First-principles data

| Crystal | Functional | Remark | log10(k_des/s⁻¹) at 200 °C | log10(k_des/s⁻¹) at 300 °C | log10(k_des/s⁻¹) at 400 °C |
|---|---|---|---|---|---|
| HBr adsorbed on Si-terminated ZrSi2(021) (axes c < a < b) | detailed balance with unit sticking on optB88-vdW//rev-vdW-DF2 | the same calculation in rev-vdW-DF2 missed its lab check on binding energies; some starts fell apart, so it may be short-lived | 11.5 | 12.0 | 12.4 |